the reaction HCHO* → CH2* + O* on Rh(100) | harmonic transition-state theory on rev-vdW-DF2 (remark: this method missed its lab check on barriers) | log10 of the forward rate constant in s⁻¹ (200 °C) 2.8 | log10 of the forward rate constant in s⁻¹ (300 °C) 4.7 | log10 of the forward rate constant in s⁻¹ (400 °C) 6.0 | log10 of the backward rate constant in s⁻¹ (300 °C, per site at unit coverages) 2.8 | log10 of the reaction probability per collision from the gas (300 °C) -0.1
parallel bilayer of GaSe-type InS on ZrSe2 with its upper layer shifted 5/6 of the cell's long diagonal from AbC CaaC stacking, bottom-to-top lettering, capital letters mark anions, one common strained lattice for all layers, AbC AbbA registry at 1/3 | r2SCAN+rVV10 (remark: not checked against measurements) | energy relative to AbC AbbA stacking 53.78 meV per unit cell | interlayer spacing between the facing atomic planes 3.451 Å | electrostatic potential step (vacuum above minus below) 40.8 mV
h-BN (space group P63/mmc), Be on B's site next to a vacancy of N, at the measured lattice, charge +1, spin 1/2, about Cs symmetry, nucleus: N with 3 B at 1.38 to 1.48 Å, 1.38 Å from the atom with the most spin, mean of 2 alike, the lower in isotropic coupling's size of 2 such | r2SCAN on HSE06 geometries (remark: this charge is never the stable one; in a test radical the isotropic part was over 25% off the all-electron value) | isotropic ¹⁴N hyperfine coupling a 5.56 MHz | axial ¹⁴N hyperfine coupling b (A∥ = a + 2b) 1.65 MHz
diamond cubic Si (space group Fd-3m), Ga on Si's site next to Te on Si's site, charge 0, spin 1/2, about C3v symmetry, nucleus: Si with 4 Si at 2.36 Å, 4.48 Å from the atom with the most spin, mean of 3 alike, the lower in isotropic coupling's size of 2 such | DD-PBE0 on HSE06 geometries (remark: the cell is far too small for this state; sensitive to the k-mesh) | net spin on the atom (in its Voronoi cell) 0.002 electrons
a-In–Ga–Zn–O with cation ratio In:Ga:Zn = 10:1:1, O atom (bonded to 2 In and 1 Ga; 1.93 Å from the defect) at interstitial H (charge -1; as a hydroxyl; nearest metals In at 2.5 Å, In at 2.7 Å, In at 2.8 Å, Ga at 2.8 Å and Ga at 2.9 Å) | r²SCAN (remark: not checked against measurements; a learned potential made the glass; it may ionize in a larger cell; metals trap two of the electrons, and in HSE06 such forms are almost never as stable as charge +1; without the cell's charged background, about 0.2 eV higher per unit of positive charge; with the core hole its sign may differ) | initial-state O 1s binding-energy shift (relative to its element's mean in the defect-free film) -0.01 eV | initial-state O 1s binding-energy shift (relative to the same atom without the defect) 0.16 eV
SiO2(101) (α-cristobalite, 4.9 F/nm²), etch step (*O)2SiF2 + CF3(g) → (*O)SiF2(CF3) + *O• (CF3• breaking the Si-O back bond, from the Si side; once the site has reacted with 1 HF), in-plane cell area of 1.63 nm² | RPBE//r2SCAN+rVV10 (remark: not checked against measurements) | adsorption energy before reaction (negative if bound) 0.13 eV | reaction energy (from the separated reactants to the product) 2.21 eV
V_O near the a-HfO2/a-Al2O3 interface, 0.9 Å into the amorphous Al2O3 from interface 1, total charge +2, reaction: H in the O vacancy + H on a nearby anion → the vacancy + H2 | HSE (remark: one path at one site in one model; the vacancy has moved by the end; the reactants have a lower arrangement; not checked against measurements) | reaction energy (final less initial state) -1.97 eV
B(CH3)3 + CH3CH2OH → B(CH3)2(OCH2CH3) + CH4 (gas-phase protonolysis) | r2SCAN-D4//ωB97X-D3(BJ) (remark: the same calculation in ωB97M-V missed its lab check on activation energies) | activation enthalpy at 298 K (from separated reactants, singlet path) 62.7 kJ/mol
Ga vacancy near the interface between HfO2 and GaN(0001), 3.5 Å inside GaN from its Ga-polar (0001) interface with HfO2 (interface 1), bonded to 4 N | HSE (remark: one site in one model; a metastable level; a broken-symmetry spin state; this method missed its lab check) | transition level above valence band of GaN (0/-1) 0.97 eV | transition level below conduction band of GaN (0/-1) 2.24 eV | transition level above valence band of amorphous HfO2 (0/-1) 2.06 eV | transition level below conduction band of amorphous HfO2 (0/-1) 3.49 eV
the gas-phase ligand exchange TiF4 + BBr3 → TiBrF3 + BBr2F | ωB97M-V//ωB97X-D3(BJ) | Eckart tunneling factor at the highest transition state (100 °C) 1 | Eckart tunneling factor at the highest transition state (200 °C) 1 | Eckart tunneling factor at the highest transition state (300 °C) 1 | Eckart tunneling factor at the highest transition state (400 °C) 1
rutile TiO2 (space group P42/mnm), Tc on Ti's site, charge +2, spin 1/2, about C2 symmetry, nucleus: O with 1 Tc at 1.74 Å and 2 Ti at 2.20 Å, 1.74 Å from the atom with the most spin | HSE | principal ¹⁷O hyperfine value (smallest in size) 0.01 MHz | principal ¹⁷O hyperfine value (middle in size) 3.02 MHz | principal ¹⁷O hyperfine value (largest in size) 9.51 MHz | core-polarization part of the isotropic ¹⁷O hyperfine coupling -5.96 MHz
amorphous InGaO_x (In/Ga = 2/1), O atom (bonded to 4 In; 3.61 Å from the defect) at an O vacancy holding one H (charge -1; as H on metal; the missing O was bonded to 1 In and 2 Ga; nearest metals In at 1.5 Å, Ga at 2.1 Å, Ga at 2.1 Å, In at 3.2 Å and Ga at 3.4 Å) | HSE06 on r2SCAN geometries (remark: such values missed their lab check; a learned potential made the glass; the structure isn't a minimum in HSE06; it may ionize in a larger cell; metals trap two of the electrons, and in HSE06 such forms are almost never as stable as charge +1) | quadrupole coupling C_Q of ¹⁷O 1.49 MHz
rhenium (space group P6_3/mmc), Au diffusing by the vacancy mechanism, substituting for Re, as a complex with a vacant Re site | r²SCAN (remark: this method missed its lab check on differences between solutes) | activation energy of diffusion with equilibrium vacancies 4.91 eV | activation energy of diffusion at a fixed vacancy concentration 1.65 eV
zinc selenide, Cr_Zn defect, spin magnetic moments of 4 and 5 μB in charge states 0 and -1, respectively | HSE (remark: such barriers missed their lab check, and real ones can be far lower) | classical capture barrier from the configuration-coordinate curves (electron capture at charge 0) 0.00 eV | Marcus capture barrier (electron capture at charge 0) 0.00 eV
elementary step Al(CH2CHCH2)I* + * → Al(CH2CHCH2)* + I* on Ni2Al3(10-11) with Al termination | harmonic transition-state theory on optB88-vdW//rev-vdW-DF2 (remark: the same calculation in rev-vdW-DF2 missed its lab check on barriers) | log10 of the forward rate constant in s⁻¹ (200 °C) 10.6 | log10 of the forward rate constant in s⁻¹ (300 °C) 10.9 | log10 of the forward rate constant in s⁻¹ (400 °C) 11.1 | log10 of the backward rate constant in s⁻¹ (300 °C, per site at unit coverages) 10.2
reaction 1/2 [ScI3]2(g) + 7/2 Si2Cl6(g) → ScSi(s) + 3 SiCl4(g) + 3 SiCl3I(g) | CCSD(T) with measured sublimation enthalpies and rev-vdW-DF2's formation energy of the solid | reaction enthalpy at 298 K 0.91 eV